Relaxed structures from a DFT study of Rh on Y's site in YAl3N4 (Cm)

They can include metastable forms and reference structures, such as a clean host or a free molecule. Learned potentials proposed many of the starting structures, and made any amorphous part.

A periodic cell (Al27N36RhY8, charge -2, net moment 2 μB), relaxed in DD-RSH-CAM:
72
Lattice="0 -9.8123 0 9.1326 0 5.0285 -8.6343 -4.9061 5.0669" pbc="T T T"
Y 0.009 -6.714 0.011
Y 0.009 -3.101 0.012
N 0.132 -4.907 1.239
N 0.204 -8.289 1.397
N 0.201 -1.522 1.394
Al 1.813 -4.907 2.042
Al 1.862 -8.249 2.095
Al 1.861 -1.563 2.093
Al -1.281 -8.234 2.436
Al -1.294 -4.905 2.416
Al -1.281 -1.575 2.437
N 4.709 -8.158 3.449
N -1.193 -6.549 3.416
N 4.707 -4.906 3.444
N -1.192 -3.26 3.416
N 4.708 -1.655 3.449
N -1.224 -9.81 3.519
N 1.285 -4.907 3.935
N -4.648 -13.081 3.991
N 1.314 -11.441 4.008
N -4.639 -9.811 3.981
N 1.316 -8.187 4.009
N -4.648 -6.541 3.991
Al 6.348 -8.184 4.447
Al 6.346 -1.63 4.449
Al -5.538 -11.45 4.488
Al 0.409 -9.813 4.501
Al -5.538 -8.174 4.488
Al 0.403 -6.552 4.46
Al -5.613 -4.907 4.543
Al 6.342 -4.906 4.456
Al 0.403 -3.262 4.46
Rh 8.812 -9.808 4.92
Y -2.701 -6.549 5.021
Y 3.198 -4.908 5.044
Y -2.7 -3.269 5.021
Y 3.234 -11.451 5.072
Y -2.732 -9.814 5.083
Y 3.236 -8.174 5.071
N -2.561 -4.91 6.329
N -2.572 -11.464 6.397
N 3.348 -9.812 6.403
N -2.572 -8.166 6.397
N 3.34 -6.526 6.398
N 3.338 -3.288 6.399
N -5.817 -11.45 6.529
N 0.091 -9.813 6.539
N -5.817 -8.176 6.529
N 6.011 -8.176 6.526
N 0.091 -6.544 6.505
N 6.015 -4.905 6.518
N 0.092 -3.27 6.505
N 6.011 -1.634 6.525
N -5.72 -4.907 6.588
Al 5.056 -9.811 7.139
Al 5.042 -6.533 7.148
Al -0.858 -4.908 7.144
Al 5.041 -3.278 7.148
Al -0.871 -11.454 7.156
Al -0.871 -8.172 7.157
Al -4.047 -11.452 7.517
Al 1.87 -9.811 7.532
Al -4.047 -8.173 7.518
Al 1.857 -6.503 7.549
Al -3.973 -4.906 7.533
Al 1.855 -3.308 7.551
N 1.997 -11.449 8.489
N 1.996 -8.173 8.489
N 1.967 -4.906 8.518
N -1.592 -4.907 8.874
N -1.43 -11.44 9.017
N -1.43 -8.184 9.018

A periodic cell (Al27N36RhY8, charge -3, net moment 1 μB), relaxed in DD-RSH-CAM with forces of up to 0.16 eV/Å left:
72
Lattice="0 -9.8123 0 9.1326 0 5.0285 -8.6343 -4.9061 5.0669" pbc="T T T"
N 0.13 -4.914 1.259
N 0.118 -8.336 1.397
N 0.122 -1.488 1.397
Al 1.809 -4.914 2.069
Al 1.763 -8.322 2.168
Al 1.765 -1.505 2.171
N 2.886 -9.819 2.387
Al -1.337 -4.911 2.402
Al -1.328 -11.387 2.465
Al -1.33 -8.246 2.466
Al 4.73 -9.819 2.648
N -1.267 -6.528 3.426
N 4.744 -4.913 3.449
N -1.265 -3.292 3.427
N -1.294 -9.817 3.55
N 4.885 -8.112 3.514
N 4.883 -1.714 3.515
N -4.682 -9.816 3.94
N -4.654 -6.53 3.909
N -4.653 -3.29 3.908
N 1.266 -4.914 3.962
N 1.157 -11.486 4.058
N 1.158 -8.153 4.057
Al -5.71 -4.912 4.168
Al -5.554 -11.483 4.436
Al -5.552 -8.153 4.436
Al 0.325 -9.82 4.54
Al 6.458 -8.211 4.519
Al 0.329 -6.539 4.482
Al 6.396 -4.913 4.467
Al 0.331 -3.288 4.483
Al 6.457 -1.615 4.52
Y 3.194 -8.244 4.874
Rh -8.01 -4.908 4.889
Y 3.194 -1.583 4.877
Y -8.533 -11.635 5.088
Y -2.802 -9.818 5.083
Y -8.536 -8.005 5.09
Y -2.744 -6.524 5.062
Y 3.212 -4.914 5.05
Y -2.744 -3.31 5.062
N 3.346 -9.819 6.306
N 3.364 -6.641 6.274
N 3.363 -3.189 6.274
N -2.573 -11.466 6.388
N -2.572 -8.176 6.392
N -2.556 -4.917 6.426
N -5.828 -11.482 6.543
N 0.072 -9.82 6.545
N -5.831 -8.156 6.545
N 6.043 -8.201 6.539
N 0.035 -6.576 6.484
N 5.993 -4.912 6.464
N 0.036 -3.252 6.487
N 6.041 -1.622 6.54
Al 5.034 -9.816 7.092
Al 5.048 -6.589 7.071
Al 5.047 -3.236 7.07
Al -0.875 -11.451 7.164
Al -0.874 -8.189 7.164
Al -0.822 -4.914 7.241
Al 1.825 -6.615 7.361
Al 1.824 -3.213 7.364
Al -4.004 -11.465 7.549
Al 1.882 -9.817 7.463
Al -4.007 -8.173 7.55
N 1.963 -4.915 8.038
N 2.005 -11.442 8.414
N 2.005 -8.193 8.418
N -1.339 -11.442 9.046
N -1.339 -8.195 9.046
N -1.354 -4.914 9.053

A periodic cell (Al27N36RhY8, charge -4), relaxed in DD-RSH-CAM:
72
Lattice="0 -9.8123 0 9.1326 0 5.0285 -8.6343 -4.9061 5.0669" pbc="T T T"
N 0.133 -4.91 1.289
N 0.072 -8.299 1.395
N 0.145 -1.549 1.383
Al 1.755 -8.358 2.06
Al 1.812 -4.921 2.092
Al 1.757 -1.536 2.19
N 2.882 -9.843 2.393
Al -1.337 -4.917 2.417
Al -1.344 -8.243 2.467
Al -1.303 -1.59 2.452
Al 4.731 -0.029 2.646
N -1.282 -6.531 3.444
N -1.269 -3.3 3.447
N -1.29 -9.833 3.539
N 4.913 -8.129 3.49
N 4.706 -4.915 3.491
N 4.882 -1.721 3.533
N -4.673 -9.802 3.929
N -4.666 -6.519 3.918
N -4.605 -3.261 3.898
N 1.137 -8.167 4.022
N 1.265 -4.922 3.987
N 1.154 -11.494 4.07
Al -5.742 -4.845 4.154
Al -5.557 -11.489 4.431
Al -5.543 -8.15 4.434
Al 0.323 -9.82 4.531
Al 6.478 -8.212 4.518
Al 0.323 -6.558 4.477
Al 6.369 -4.914 4.487
Al 0.327 -3.295 4.507
Al 6.464 -1.619 4.531
Rh -8.016 -14.365 4.765
Y 3.183 -8.261 4.791
Y 3.189 -1.605 4.911
Y -8.522 -11.613 5.048
Y -2.799 -9.826 5.072
Y -8.541 -8.026 5.088
Y -2.761 -6.532 5.072
Y 3.184 -4.906 5.145
Y -2.732 -3.307 5.09
N 3.392 -6.713 6.232
N 3.36 -9.793 6.277
N 3.359 -3.159 6.34
N -2.579 -11.448 6.403
N -2.595 -8.193 6.403
N -2.546 -4.936 6.437
N 0.066 -9.814 6.538
N 6.049 -8.201 6.545
N 0.029 -6.607 6.475
N 5.989 -4.914 6.476
N 0.02 -3.256 6.498
N 6.057 -1.616 6.532
N -5.814 -11.469 6.551
N -5.821 -8.167 6.557
Al 5.039 -9.806 7.081
Al 5.042 -6.605 7.072
Al 5.061 -3.216 7.081
Al -0.876 -11.45 7.165
Al -0.89 -8.198 7.16
Al 1.847 -6.681 7.321
Al -0.797 -4.922 7.252
Al 1.898 -9.791 7.437
Al 1.789 -13.057 7.519
Al -4.013 -11.457 7.564
Al -4.023 -8.186 7.571
N 2.028 -5.018 7.927
N 2.028 -11.356 8.398
N 2.013 -8.194 8.424
N -1.354 -11.424 9.041
N -1.352 -8.206 9.044
N -1.345 -4.921 9.055

A periodic cell (Al27N36RhY8, net moment 2 μB), relaxed in DD-RSH-CAM with forces of up to 0.12 eV/Å left:
72
Lattice="0 -9.8123 0 9.1326 0 5.0285 -8.6343 -4.9061 5.0669" pbc="T T T"
Y 0.018 -6.645 0.014
Y 0.025 -3.169 0.015
N 0.133 -8.391 1.322
N 0.146 -4.908 1.256
N 0.166 -1.426 1.324
Al 1.867 -8.254 2.078
Al 1.836 -4.908 2.057
Al 1.88 -1.564 2.08
Al -1.343 -11.376 2.437
Al -1.359 -8.242 2.438
Al -1.317 -4.903 2.398
N -1.187 -6.56 3.373
N 4.721 -4.899 3.424
N -1.181 -3.245 3.371
N 4.742 -1.619 3.45
N -1.244 -9.812 3.5
N 4.735 -8.177 3.45
N 1.301 -8.189 3.94
N 1.293 -4.907 3.928
N 1.306 -1.624 3.946
N -4.649 -9.816 3.972
N -4.632 -6.535 3.981
N -4.635 -3.281 3.98
Al 0.41 -6.551 4.428
Al 6.345 -4.899 4.449
Al 0.414 -3.262 4.429
Al -5.535 -11.459 4.474
Al 0.394 -9.813 4.476
Al -5.529 -8.171 4.472
Al 6.354 -8.181 4.459
Al -5.566 -4.91 4.513
Al 6.359 -1.614 4.465
Y 3.223 -8.179 5.046
Y -2.675 -6.539 5.026
Y 3.215 -4.913 5.031
Y -2.677 -3.268 5.02
Y 3.229 -1.647 5.047
Rh 9.093 -0.004 5.017
Y -2.741 -9.806 5.083
N -2.57 -11.467 6.389
N 3.335 -9.819 6.38
N -2.566 -8.152 6.392
N 3.336 -6.535 6.39
N -2.535 -4.9 6.373
N 3.335 -3.292 6.393
N -5.852 -11.469 6.521
N 0.094 -9.811 6.514
N -5.843 -8.157 6.524
N 6.01 -8.182 6.506
N 0.105 -6.543 6.488
N 6.016 -4.904 6.499
N 0.107 -3.266 6.489
N 6.015 -1.624 6.5
N -5.74 -4.905 6.556
Al -0.862 -11.449 7.14
Al 5.036 -9.813 7.129
Al -0.859 -8.166 7.141
Al 5.044 -6.538 7.133
Al -0.829 -4.897 7.138
Al 5.045 -3.281 7.131
Al -4.033 -11.462 7.516
Al 1.865 -9.815 7.508
Al -4.032 -8.155 7.516
Al 1.853 -6.54 7.506
Al -3.996 -4.899 7.51
Al 1.852 -3.279 7.508
N 1.98 -11.453 8.49
N 1.985 -8.18 8.489
N 1.93 -4.919 8.532
N -1.401 -11.44 9.019
N -1.396 -8.164 9.021
N -1.375 -4.883 8.993

A periodic cell (Al27N36RhY8, charge +2, net moment 2 μB), relaxed in DD-RSH-CAM with forces of up to 0.16 eV/Å left:
72
Lattice="0 -9.8123 0 9.1326 0 5.0285 -8.6343 -4.9061 5.0669" pbc="T T T"
Y 0.039 -6.626 0.028
Y 0.04 -3.183 0.029
N 0.117 -8.456 1.293
N 0.151 -4.905 1.268
N 0.117 -1.351 1.295
Al 1.919 -8.236 2.088
Al 1.844 -4.905 2.07
Al 1.92 -1.573 2.089
Al -1.326 -4.904 2.398
Al -1.403 -11.386 2.452
Al -1.402 -8.233 2.451
N -1.182 -6.571 3.363
N 4.732 -4.905 3.436
N -1.18 -3.234 3.364
N -1.223 -9.809 3.465
N 4.789 -8.199 3.478
N 4.789 -1.612 3.476
N 1.319 -8.19 3.909
N 1.296 -4.904 3.928
N 1.319 -1.619 3.91
N -4.635 -9.81 3.983
N -4.635 -6.515 4.002
N -4.635 -3.293 4.002
Al 0.427 -6.552 4.408
Al 0.428 -3.257 4.409
Al -5.521 -11.451 4.484
Al 0.411 -9.811 4.464
Al -5.52 -8.171 4.484
Al 6.377 -8.126 4.51
Al 6.352 -4.904 4.466
Al 6.377 -1.684 4.51
Al -5.512 -4.905 4.553
Y -2.656 -6.533 5.048
Rh -8.594 -4.907 5.043
Y 3.215 -4.906 5.042
Y -2.658 -3.282 5.048
Y -2.713 -9.813 5.081
Y 3.239 -8.164 5.054
Y 3.239 -1.649 5.054
N -2.557 -11.472 6.394
N 3.332 -9.813 6.378
N -2.557 -8.155 6.394
N 3.327 -6.521 6.42
N -2.476 -4.907 6.44
N 3.327 -3.29 6.422
N -5.851 -11.478 6.53
N 0.104 -9.812 6.5
N 6.01 -8.177 6.505
N -5.853 -8.144 6.529
N 0.129 -6.556 6.484
N 6.013 -4.904 6.507
N 0.129 -3.256 6.485
N 6.01 -1.631 6.504
N -5.739 -4.904 6.555
Al -0.85 -11.442 7.141
Al 5.023 -9.81 7.139
Al -0.849 -8.182 7.141
Al 5.041 -6.516 7.15
Al -0.745 -4.905 7.101
Al 5.04 -3.293 7.15
Al 1.835 -13.031 7.493
Al -4.006 -11.463 7.532
Al 1.864 -9.812 7.506
Al -4.006 -8.161 7.532
Al 1.836 -6.592 7.491
Al -3.964 -4.905 7.536
N 1.982 -11.438 8.505
N 1.982 -8.186 8.505
N 1.83 -4.907 8.579
N -1.371 -11.436 9.03
N -1.37 -8.185 9.03
N -1.16 -4.904 9.091

A periodic cell (Al27N36RhY8, charge +2), relaxed in DD-RSH-CAM with forces of up to 0.11 eV/Å left:
72
Lattice="0 -9.8123 0 9.1326 0 5.0285 -8.6343 -4.9061 5.0669" pbc="T T T"
N 0.139 -8.414 1.227
N 0.14 -1.398 1.227
N 0.155 -4.905 1.291
Al 1.926 -8.232 2.07
Al 1.855 -4.904 2.073
Al 1.926 -1.576 2.069
Al -1.393 -11.388 2.436
Al -1.393 -8.236 2.434
Al -1.331 -4.906 2.403
N -1.179 -6.579 3.359
N 4.722 -4.906 3.438
N -1.179 -3.232 3.361
N -1.224 -9.811 3.451
N 4.784 -8.195 3.481
N 4.781 -1.617 3.481
N 1.312 -8.186 3.89
N 1.297 -4.903 3.932
N 1.309 -1.621 3.888
N -4.634 -9.809 3.973
N -4.626 -6.516 4.009
N -4.627 -3.291 4.008
Al 0.405 -9.809 4.446
Al 0.426 -6.55 4.403
Al 0.425 -3.258 4.403
Al -5.515 -11.449 4.487
Al -5.514 -8.171 4.487
Al 6.368 -8.126 4.518
Al 6.338 -4.904 4.463
Al 6.366 -1.682 4.519
Al -5.497 -4.904 4.577
Y -8.606 -11.492 5.072
Y -2.712 -9.813 5.071
Y 3.229 -8.158 5.052
Y -8.606 -8.132 5.071
Y -2.648 -6.53 5.052
Rh -8.607 -4.908 5.068
Y 3.213 -4.906 5.051
Y -2.651 -3.284 5.052
Y 3.225 -1.656 5.051
N -2.558 -11.468 6.39
N 3.334 -9.814 6.366
N -2.559 -8.158 6.391
N 3.316 -6.517 6.439
N 3.316 -3.295 6.44
N -5.84 -11.473 6.528
N 0.107 -9.811 6.496
N 6.009 -8.173 6.505
N -5.842 -8.147 6.527
N 0.13 -6.552 6.497
N -2.47 -4.907 6.455
N 6.01 -4.904 6.508
N 0.132 -3.258 6.498
N 6.01 -1.636 6.505
N -5.723 -4.904 6.563
Al -0.854 -11.439 7.137
Al 5.026 -9.811 7.133
Al -0.854 -8.183 7.137
Al -0.745 -4.905 7.123
Al 5.038 -6.515 7.157
Al 5.039 -3.293 7.157
Al 1.83 -13.025 7.511
Al -4.005 -11.461 7.53
Al 1.87 -9.812 7.497
Al -4.006 -8.164 7.531
Al 1.829 -6.599 7.51
Al -3.963 -4.906 7.544
N 1.992 -11.43 8.502
N 1.992 -8.194 8.501
N 1.84 -4.905 8.681
N -1.387 -11.432 9.024
N -1.387 -8.186 9.024
N -1.175 -4.902 9.122

A periodic cell (Al27N36RhY8, charge -2), relaxed in DD-RSH-CAM with forces of up to 0.12 eV/Å left:
72
Lattice="0 -9.8123 0 9.1326 0 5.0285 -8.6343 -4.9061 5.0669" pbc="T T T"
Y 0.021 -6.743 0.03
Y 0.021 -3.068 0.03
N 0.142 -4.906 1.212
N 0.222 -8.398 1.389
N 0.225 -1.413 1.389
Al 1.819 -4.906 2.033
Al 1.889 -8.279 2.096
Al 1.89 -1.533 2.095
Al -1.319 -11.316 2.381
Al -1.321 -8.31 2.383
Al -1.296 -4.908 2.392
N -1.182 -6.571 3.365
N 4.717 -4.909 3.441
N -1.182 -3.244 3.364
N -1.237 -9.814 3.549
N 4.738 -8.176 3.454
N 4.738 -1.64 3.453
N 1.279 -4.906 3.911
N 1.331 -11.432 3.994
N -4.655 -9.809 3.992
N 1.331 -8.191 3.994
N -4.637 -6.538 3.994
N -4.637 -3.27 3.993
Al 0.409 -6.563 4.426
Al 0.41 -3.247 4.424
Al -5.538 -11.458 4.487
Al 0.407 -9.812 4.503
Al -5.539 -8.163 4.488
Al 6.349 -8.185 4.487
Al -5.621 -4.906 4.521
Al 6.348 -4.906 4.468
Al 6.349 -1.626 4.488
Y -2.671 -6.556 5.005
Y 3.192 -4.907 5.036
Y -2.67 -3.261 5.004
Y 3.248 -11.445 5.073
Y -2.745 -9.814 5.101
Y 3.247 -8.182 5.072
Rh 8.536 -9.811 5.21
N -2.53 -4.908 6.329
N -2.57 -11.474 6.405
N 3.319 -9.813 6.417
N -2.571 -8.155 6.406
N 3.336 -6.53 6.382
N 3.337 -3.284 6.385
N -5.828 -11.461 6.533
N -5.827 -8.162 6.535
N 5.951 -8.165 6.536
N 0.098 -6.551 6.482
N 6.01 -4.905 6.515
N 0.1 -3.261 6.482
N 5.951 -1.645 6.532
N 0.087 -9.812 6.552
N -5.686 -4.905 6.583
Al 5.026 -6.528 7.149
Al -0.814 -4.906 7.114
Al 5.027 -3.282 7.149
Al -0.865 -11.458 7.16
Al 5.02 -9.811 7.153
Al -0.866 -8.167 7.161
Al -4.038 -11.466 7.527
Al 1.849 -9.814 7.541
Al -4.038 -8.164 7.528
Al 1.864 -6.496 7.537
Al -3.953 -4.908 7.521
Al 1.863 -3.32 7.538
N 1.985 -11.46 8.498
N 1.985 -8.167 8.498
N 1.987 -4.907 8.476
N -1.499 -4.906 8.878
N -1.417 -11.442 9.033
N -1.418 -8.181 9.034

A periodic cell (Al27N36RhY8, charge -1, net moment 1 μB), relaxed in DD-RSH-CAM with forces of up to 0.17 eV/Å left:
72
Lattice="0 -9.8123 0 9.1326 0 5.0285 -8.6343 -4.9061 5.0669" pbc="T T T"
Y 0.016 -6.685 0.017
Y 0.015 -3.151 0.021
N 0.135 -4.916 1.258
N 0.183 -8.328 1.38
N 0.148 -1.482 1.358
Al 1.865 -8.245 2.095
Al 1.821 -4.91 2.058
Al 1.84 -1.558 2.085
Al -1.326 -11.386 2.443
Al -1.313 -8.242 2.446
Al -1.311 -4.911 2.417
N -1.192 -6.56 3.406
N 4.714 -4.91 3.438
N -1.196 -3.257 3.402
N -1.238 -9.813 3.518
N 4.729 -8.185 3.452
N 4.722 -1.643 3.455
N 1.281 -4.904 3.939
N 1.298 -11.435 3.976
N -4.652 -9.807 3.982
N 1.311 -8.187 3.986
N -4.648 -6.532 3.986
N -4.646 -3.271 3.985
Al -5.537 -11.451 4.485
Al 0.395 -9.81 4.497
Al -5.54 -8.166 4.486
Al 6.356 -8.201 4.46
Al 0.404 -6.552 4.456
Al -5.598 -4.9 4.525
Al 6.339 -4.91 4.46
Al 0.398 -3.259 4.452
Al 6.346 -1.63 4.462
Rh 8.968 -9.777 4.981
Y -2.695 -6.544 5.027
Y 3.206 -4.905 5.042
Y -2.693 -3.274 5.029
Y 3.222 -11.443 5.058
Y -2.74 -9.815 5.09
Y 3.235 -8.171 5.062
N -2.574 -11.47 6.402
N 3.339 -9.809 6.398
N -2.577 -8.16 6.402
N 3.336 -6.525 6.403
N -2.553 -4.911 6.364
N 3.334 -3.277 6.397
N -5.829 -11.459 6.537
N 0.088 -9.812 6.534
N -5.845 -8.163 6.534
N 6.013 -8.184 6.516
N 0.095 -6.544 6.501
N 6.014 -4.905 6.515
N 0.094 -3.269 6.5
N 6.007 -1.628 6.516
N -5.741 -4.907 6.578
Al 5.046 -9.811 7.139
Al 5.044 -6.534 7.14
Al -0.846 -4.911 7.143
Al 5.041 -3.272 7.139
Al -0.868 -11.457 7.15
Al -0.869 -8.169 7.151
Al -4.041 -11.464 7.525
Al 1.863 -9.809 7.525
Al -4.05 -8.168 7.523
Al 1.853 -6.515 7.534
Al -4 -4.915 7.519
Al 1.852 -3.289 7.533
N 1.99 -11.445 8.493
N 1.987 -8.171 8.493
N 1.941 -4.895 8.518
N -1.45 -4.927 8.949
N -1.419 -11.453 9.021
N -1.417 -8.18 9.024

A periodic cell (Al27N36RhY8, charge -1, net moment 3 μB), relaxed in DD-RSH-CAM with forces of up to 0.12 eV/Å left:
72
Lattice="0 -9.8123 0 9.1326 0 5.0285 -8.6343 -4.9061 5.0669" pbc="T T T"
Y 0.011 -3.171 0.008
N 0.135 -4.907 1.28
N 0.149 -8.287 1.35
N 0.146 -1.526 1.352
Al 1.834 -8.233 2.082
Al 1.824 -4.905 2.062
Al 1.832 -1.576 2.081
Al -1.32 -8.227 2.439
Al -1.315 -4.907 2.425
Al -1.324 -1.587 2.442
N -1.202 -6.552 3.418
N 4.709 -4.908 3.44
N -1.202 -3.261 3.42
N -1.235 -9.812 3.499
N 4.724 -8.178 3.454
N 4.721 -1.638 3.453
N 1.283 -4.905 3.945
N 1.293 -11.437 3.975
N -4.647 -9.81 3.979
N 1.295 -8.185 3.977
N -4.644 -6.533 3.988
N -4.643 -3.274 3.989
Al -5.534 -11.451 4.487
Al 0.389 -9.81 4.49
Al -5.534 -8.171 4.487
Al 6.348 -8.194 4.471
Al 0.398 -6.548 4.457
Al -5.58 -4.905 4.524
Al 6.335 -4.906 4.459
Al 0.399 -3.263 4.457
Al 6.345 -1.619 4.47
Y -2.696 -6.542 5.04
Y 3.206 -4.904 5.045
Y -2.696 -3.277 5.042
Y -8.621 -11.553 5.073
Y -2.732 -9.813 5.079
Y 3.224 -8.173 5.055
Y 3.221 -1.644 5.054
N -2.577 -11.463 6.4
N 3.341 -9.814 6.388
N -2.577 -8.167 6.401
N 3.34 -6.533 6.396
N -2.556 -4.91 6.384
N 3.341 -3.28 6.397
N -5.832 -11.458 6.535
N 0.09 -9.812 6.534
N -5.835 -8.165 6.534
N 6.009 -8.18 6.52
N 0.094 -6.544 6.514
N 6.012 -4.906 6.514
N 0.093 -3.268 6.513
N 6.008 -1.631 6.521
N -5.76 -4.906 6.572
Al 5.046 -9.81 7.136
Al 5.046 -6.538 7.141
Al 5.046 -3.273 7.142
Al -0.873 -11.453 7.154
Al -0.874 -8.173 7.154
Al -0.855 -4.906 7.166
Al -4.046 -11.46 7.524
Al 1.871 -9.812 7.519
Al -4.047 -8.169 7.524
Al 1.861 -6.528 7.527
Al -4.015 -4.907 7.524
Al 1.86 -3.283 7.526
N 2 -11.448 8.485
N 1.998 -8.176 8.486
N 1.971 -4.905 8.504
N -1.426 -11.45 9.022
N -1.427 -8.174 9.022
N -1.448 -4.907 8.993
Rh 0.439 -4.907 10

A periodic cell (Al27N36RhY8, net moment 2 μB), relaxed in HSE06 with forces of up to 0.11 eV/Å left:
72
Lattice="0 -9.8123 0 9.1326 0 5.0285 -8.6343 -4.9061 5.0669" pbc="T T T"
Y 0.019 -6.654 0.02
Y 0.027 -3.159 0.021
N 0.138 -8.412 1.324
N 0.148 -4.907 1.251
N 0.167 -1.404 1.323
Al 1.87 -8.257 2.076
Al 1.84 -4.906 2.053
Al 1.885 -1.557 2.08
Al -1.346 -11.373 2.429
Al -1.361 -8.251 2.435
Al -1.32 -4.907 2.393
N -1.183 -6.567 3.365
N 4.721 -4.904 3.42
N -1.178 -3.244 3.362
N 4.74 -1.622 3.449
N -1.251 -9.815 3.504
N 4.735 -8.181 3.451
N 1.303 -8.188 3.941
N 1.29 -4.904 3.924
N 1.308 -1.62 3.945
N -4.654 -9.814 3.973
N -4.635 -6.531 3.981
N -4.637 -3.281 3.979
Al 0.413 -6.55 4.431
Al 0.417 -3.258 4.431
Al -5.535 -11.458 4.478
Al 0.392 -9.811 4.481
Al -5.531 -8.168 4.476
Al 6.353 -8.176 4.466
Al -5.567 -4.908 4.521
Al 6.348 -4.898 4.452
Al 6.36 -1.614 4.467
Y 3.225 -8.178 5.049
Y -2.672 -6.54 5.021
Y 3.215 -4.91 5.03
Y -2.672 -3.269 5.016
Y -2.745 -9.809 5.091
Y 3.231 -1.643 5.051
N -2.57 -11.474 6.394
N 3.336 -9.818 6.388
N -2.567 -8.148 6.396
N 3.335 -6.531 6.397
N -2.531 -4.902 6.373
N 3.335 -3.291 6.4
N -5.852 -11.473 6.52
N 0.094 -9.811 6.514
N -5.844 -8.152 6.522
N 6.011 -8.182 6.503
N 0.106 -6.543 6.485
N 6.018 -4.904 6.495
N 0.109 -3.264 6.484
N 6.017 -1.623 6.498
N -5.73 -4.903 6.557
Al -0.858 -11.45 7.141
Al 5.04 -9.812 7.133
Al -0.856 -8.167 7.142
Al 5.048 -6.534 7.132
Al -0.823 -4.899 7.132
Al 5.05 -3.279 7.131
Al -4.041 -11.466 7.516
Al 1.857 -9.819 7.512
Al -4.038 -8.156 7.517
Al 1.845 -6.544 7.507
Al -3.994 -4.902 7.511
Al 1.844 -3.283 7.509
N 1.977 -11.457 8.489
N 1.98 -8.181 8.488
N 1.919 -4.919 8.537
N -1.4 -11.441 9.02
N -1.397 -8.164 9.022
N -1.375 -4.885 8.99
Rh 0.446 -4.909 10.051

A periodic cell (Al27N36RhY8), relaxed in DD-RSH-CAM with forces of up to 0.15 eV/Å left:
72
Lattice="0 -9.8123 0 9.1326 0 5.0285 -8.6343 -4.9061 5.0669" pbc="T T T"
Y 0.022 -6.679 0.031
Y 0.024 -3.133 0.032
N 0.133 -4.907 1.242
N 0.111 -8.422 1.364
N 0.112 -1.389 1.365
Al 1.837 -8.26 2.088
Al 1.818 -4.905 2.051
Al 1.837 -1.55 2.089
Al -1.318 -4.906 2.4
Al -1.363 -11.363 2.455
Al -1.364 -8.26 2.454
N -1.191 -6.565 3.373
N 4.724 -4.907 3.423
N -1.19 -3.245 3.373
N -1.27 -9.811 3.541
N 4.776 -8.211 3.455
N 4.777 -1.603 3.454
N 1.282 -4.905 3.922
N -4.669 -9.81 3.975
N 1.311 -8.193 3.957
N -4.642 -6.525 3.974
N -4.642 -3.281 3.973
N 1.31 -1.617 3.958
Al 0.409 -6.557 4.426
Al 0.409 -3.253 4.427
Al -5.549 -11.459 4.469
Al 0.385 -9.811 4.496
Al -5.547 -8.162 4.469
Al 6.397 -8.189 4.468
Al -5.562 -4.904 4.486
Al 6.354 -4.904 4.456
Al 6.397 -1.622 4.468
Y 3.244 -8.18 5.043
Y -2.673 -6.536 5.026
Y 3.207 -4.904 5.027
Y -2.674 -3.28 5.025
Y 3.246 -1.632 5.041
Y -2.767 -9.812 5.104
N -2.574 -11.481 6.399
N 3.328 -9.813 6.388
N -2.572 -8.147 6.399
N 3.336 -6.533 6.386
N -2.51 -4.906 6.392
N 3.336 -3.278 6.387
N -5.86 -11.478 6.53
N 0.087 -9.812 6.525
N 6.008 -8.19 6.501
N -5.86 -8.143 6.531
N 0.101 -6.555 6.461
N -5.761 -4.905 6.54
N 6.013 -4.905 6.495
N 0.101 -3.255 6.462
N 6.01 -1.618 6.5
Al -0.863 -11.45 7.14
Al 5.029 -9.81 7.136
Al -0.861 -8.173 7.14
Al 5.045 -6.531 7.125
Al -0.785 -4.905 7.123
Al 5.045 -3.277 7.124
Al -4.031 -11.478 7.526
Al 1.852 -9.812 7.517
Al -4.03 -8.148 7.526
Al 1.828 -6.556 7.47
Al -3.996 -4.907 7.494
Al 1.827 -3.256 7.471
N 1.869 -4.905 8.449
N 1.97 -11.455 8.484
N 1.972 -8.168 8.484
N -1.393 -11.448 9.021
N -1.391 -8.173 9.021
N -1.202 -4.905 9.01
Rh 0.583 -4.908 10.032
